{"formula": "amorphous mixed oxide of indium, gallium and zinc in the atomic proportions 1:3:6", "case": "Zn atom (bonded to 4 O; 2.96 Å from the defect) at interstitial H (charge -1; as a hydroxyl; nearest metals Ga at 2.4 Å, Zn at 2.6 Å, In at 2.7 Å, In at 2.7 Å and Zn at 3.0 Å)", "xc": "DFT (r2SCAN)", "remark": "not checked against measurements; a learned potential made the glass; metals trap two of the electrons, and in HSE06 such forms are almost never as stable as charge +1; without the cell's charged background, about 0.2 eV higher per unit of positive charge; with the core hole its sign may differ", "initial-state Zn 1s binding-energy shift (relative to its element's mean in the defect-free film) [eV]": 0.27, "initial-state Zn 1s binding-energy shift (relative to the same atom without the defect) [eV]": 0.18}
{"formula": "cobalt disilicide", "sg": "#225", "case": "substrate-free layer, 0.71 nm thick, parallel to the (100) plane, 5 atomic layers, Si-terminated on both sides, ordered Cl adlayer of 7.1 atoms/nm² on the top surface", "xc": "DFT (r2SCAN)", "relaxed interlayer spacing (layers 1 and 2 from the top) [Å]": 1.267, "relaxed interlayer spacing (layers 2 and 3 from the top) [Å]": 1.359, "relaxed interlayer spacing (layers 3 and 4 from the top) [Å]": 1.317}
{"formula": "a-Ga2O3", "case": "O atom (bonded to 3 Ga; 2.84 Å from the defect) at an O vacancy holding one H (charge -1; as H on metal; the missing O was bonded to 4 Ga; nearest metals Ga at 1.2 Å, Ga at 1.5 Å, Ga at 3.2 Å, Ga at 3.4 Å and Ga at 3.4 Å)", "xc": "LAK on r2SCAN geometries", "remark": "such values missed their lab check; a learned potential made the glass; metals trap two of the electrons, and in HSE06 such forms are almost never as stable as charge +1", "quadrupole coupling C_Q of ¹⁷O [MHz]": 5.42}
{"formula": "bare Mo(110) against amorphous Si3N4 having 4.3 NH2 and 4.3 NH sites per nm²", "case": "initial uptake of dicarbonyl(methylcyclopentadienyl)(nitrosyl)molybdenum after the inhibitor acetic acid (100 Pa; a full layer wherever it stays), 10 Pa precursor partial pressure", "xc": "transition-state theory on r2SCAN+rVV10 (no better than guessing on published processes)", "remark": "this method missed its lab check on sticking probabilities; first steps on ideal surfaces, not a film's selectivity; one patch of a glass that a learned potential made; the slab has a lower form; this approach missed its lab check on selectivity; uptake on Si3N4 may be too high", "log10 of the uptake rate on Mo(110) over that on Si3N4 (150 °C)": 19.7}
{"formula": "single Mo adatom on a 1-ML pseudomorphic Cu overlayer on Ru(0001)", "xc": "r2SCAN+rVV10", "remark": "the adatom is metastable, as it's lower once it enters or rearranges the surface; it's partly embedded in the top layer; the added element's arrangement is assumed", "distance to the nearest Ru atom (at its lowest site) [Å]": 2.20, "height above the clean surface's outermost atom (at its lowest site) [Å]": 0.16, "Bader charge (at its lowest site) [e]": 0.66, "magnitude of its Hirshfeld spin moment (at its lowest site) [μB]": 0.00}
{"formula": "cyclo[CH2CH2CH2CH2CH2CH2CH2CH2]* on Ir(111)", "xc": "detailed balance with unit sticking on optB88-vdW//rev-vdW-DF2", "remark": "the same calculation in rev-vdW-DF2 missed its lab check on binding energies", "log10 of the desorption rate constant in s⁻¹ (200 °C)": 6.7, "log10 of the desorption rate constant in s⁻¹ (300 °C)": 8.4, "log10 of the desorption rate constant in s⁻¹ (400 °C)": 9.6}
{"formula": "clean W(100)", "case": "one impact of a neutral 25 eV He atom, target at 0 K, bombarded at normal incidence, line of incidence 1.18 Å from W in the surface plane and 1.37 Å from W 1.5 Å beneath it, depth zero at the highest host atom, negative on the vacuum side", "xc": "r2SCAN molecular dynamics", "remark": "one trajectory, not a mean", "gain in potential energy (at 0.4 fs) [eV]": 0.03, "gain in potential energy (at 2.2 fs) [eV]": 0.12, "gain in potential energy (at 4.1 fs) [eV]": 0.33, "gain in potential energy (at 6 fs) [eV]": 1.01, "gain in potential energy (at 8 fs) [eV]": 4.48, "gain in potential energy (at 10.1 fs) [eV]": 6.23}
{"formula": "Au", "sg": "Fm-3m", "case": "Pt on Au's site", "xc": "DFT (PBEsol)", "remark": "this method missed its lab check", "isotropic principal value of the elastic dipole (positive if it expands the crystal) [eV]": -2.5}
{"formula": "amorphous mixed oxide of indium, gallium and zinc in the atomic proportions 3:1:1", "case": "In atom (bonded to 6 O; 3.83 Å from the defect) at interstitial H (charge -1; as a hydroxyl; nearest metals In at 2.7 Å, In at 2.7 Å, In at 2.9 Å, In at 3.0 Å and Ga at 3.0 Å)", "xc": "DFT (r2SCAN)", "remark": "such values missed their lab check, which had only other elements; a learned potential made the glass; metals trap two of the electrons, and in HSE06 such forms are almost never as stable as charge +1", "quadrupole coupling C_Q of ¹¹⁵In [MHz]": -268, "field-gradient asymmetry η": 0.54}
{"formula": "solid Ti(C11H13N3)(NMe2)2 (C11H13N3 has SMILES CN(Cc1ccc[n-]1)Cc1ccc[n-]1)", "case": "crystalline molecular solid of P212121 symmetry, 4 formula units per primitive unit cell", "xc": "rev-vdW-DF2", "mean Ti-N bond length [Å]": 2.040, "shortest intermolecular C-H contact [Å]": 2.72, "shortest intermolecular H-H contact [Å]": 2.20, "shortest intermolecular C-C contact [Å]": 3.36}
{"formula": "anation of aqueous [FeCl2(H2O)4] by Cl⁻ to give [FeCl3(H2O)3]⁻ and H2O", "xc": "ωB97M-V/SMD//B3LYP-D4 with 12 explicit outer waters", "remark": "this method missed its lab check; the method's mean absolute error on like measurements is 1.8 log units", "log10 of the binding constant at 25 °C": -1.9, "standard Gibbs energy of reaction at 25 °C [kJ/mol]": 10.7}
{"formula": "gas-phase reaction HfMe4 + H2S → HfMe3(SH) + CH4", "xc": "transition-state theory on PBE0-D3(BJ)", "remark": "not checked against measurements; the barrier from the reactants' complex may be much higher", "log10 of the rate per molecule in s⁻¹ under 100 Pa of the co-reactant (200 °C)": 1.3, "log10 of the rate per molecule in s⁻¹ under 100 Pa of the co-reactant (300 °C)": 1.6, "log10 of the rate per molecule in s⁻¹ under 100 Pa of the co-reactant (400 °C)": 1.9}